DFT results

r²SCAN gives orthorhombic Ag3AuZn3 (No. 65) an electrons per atom (filled shells, Ag 4d) of 9.9, a band centre from the Fermi level (filled shells, Ag 4d) of -5.02 eV, an electrons per atom (filled shells, Au 5d) of 9.8, a band centre from the Fermi level (filled shells, Au 5d) of -5.04 eV, an electrons per atom (filled shells, Zn 3d) of 10 and a band centre from the Fermi level (filled shells, Zn 3d) of -7.68 eV.

r²SCAN predicts that orthorhombic Zr2Ag2Al (No. 65) has an electrons per atom (filled shells, Zr 4d) of 3.2, a band centre from the Fermi level (filled shells, Zr 4d) of -1.71 eV, an electrons per atom (filled shells, Ag 4d) of 9.8, a band centre from the Fermi level (filled shells, Ag 4d) of -4.90 eV, an electrons per atom (filled shells, Al 3p) of 2.2 and a band centre from the Fermi level (filled shells, Al 3p) of -2.68 eV.

r²SCAN gives MgZrZn2 (P4/mmm) an electrons per atom (filled shells, Zr 4d) of 3.6, a band centre from the Fermi level (filled shells, Zr 4d) of -1.60 eV, an electrons per atom (filled shells, Zn 3d) of 10 and a band centre from the Fermi level (filled shells, Zn 3d) of -7.39 eV.

r2SCAN+rVV10 predicts that C12H22N10O8 (P-1) has an electrons per atom (filled shells, C 2p) of 2.7, a band centre from the valence band top (filled shells, C 2p) of -5.36 eV, an electrons per atom (filled shells, H 1s) of 0.6, a band centre from the valence band top (filled shells, H 1s) of -5.90 eV, an electrons per atom (filled shells, O 2p) of 4.6 and a band centre from the valence band top (filled shells, O 2p) of -3.15 eV.

r2SCAN+rVV10 predicts that tetragonal AgSn2GeAs4 (No. 121) has an electrons per atom (filled shells, Ag 4d) of 9.7, a band centre from the Fermi level (filled shells, Ag 4d) of -5.22 eV, an electrons per atom (filled shells, Sn 5s) of 1.4, a band centre from the Fermi level (filled shells, Sn 5s) of -8.45 eV, an electrons per atom (filled shells, Sn 5p) of 2.2 and an electrons per atom (filled shells, Ge 4s) of 1.4.

r2SCAN+U gives triclinic Na2CoSi4O10 (No. 2) an electrons per atom (filled shells, Co 3d) of 7.2, a band centre from the valence band top (filled shells, Co 3d) of -2.30 eV, an electrons per atom (filled shells, Si 3p) of 0.9, a band centre from the valence band top (filled shells, Si 3p) of -5.91 eV, an electrons per atom (filled shells, O 2p) of 5.2 and a band centre from the valence band top (filled shells, O 2p) of -4.01 eV.

r²SCAN gives orthorhombic Y2RhIn3 (No. 25) an electrons per atom (filled shells, Y 4d) of 2.0, a band centre from the Fermi level (filled shells, Y 4d) of -2.15 eV, an electrons per atom (filled shells, Rh 4d) of 8.4, a band centre from the Fermi level (filled shells, Rh 4d) of -2.08 eV, an electrons per atom (filled shells, In 5s) of 1.1 and a band centre from the Fermi level (filled shells, In 5s) of -6.10 eV.

r2SCAN+U predicts that monoclinic Ba3Cu2Al2F16 (No. 4) has an electrons per atom (filled shells, F 2p) of 5.7 and a band centre from the valence band top (filled shells, F 2p) of -2.69 eV.

r²SCAN predicts that tetragonal TiFeCo2 (No. 123) has an electrons per atom (filled shells, Ti 3d) of 3.0, a band centre from the Fermi level (filled shells, Ti 3d) of -2.47 eV, an electrons per atom (filled shells, Fe 3d) of 6.6, a band centre from the Fermi level (filled shells, Fe 3d) of -3.66 eV, an electrons per atom (filled shells, Co 3d) of 7.8 and a band centre from the Fermi level (filled shells, Co 3d) of -2.81 eV.

r²SCAN gives tetragonal CrCo2ZnN (No. 123) an electrons per atom (filled shells, N 2p) of 4.2 and a band centre from the Fermi level (filled shells, N 2p) of -7.15 eV.

r²SCAN predicts that orthorhombic NaCuTiSeS2 (No. 63) has an electrons per atom (filled shells, S 3p) of 4.8 and a band centre from the Fermi level (filled shells, S 3p) of -3.75 eV.

r2SCAN+rVV10 gives triclinic NaMg2(SO3)2(OH)·H2O (No. 2) an electrons per atom (filled shells, H 1s) of 0.3, a band centre from the valence band top (filled shells, H 1s) of -7.31 eV, an electrons per atom (filled shells, S 3p) of 2.1, a band centre from the valence band top (filled shells, S 3p) of -5.31 eV, an electrons per atom (filled shells, O 2p) of 5.1 and a band centre from the valence band top (filled shells, O 2p) of -3.72 eV.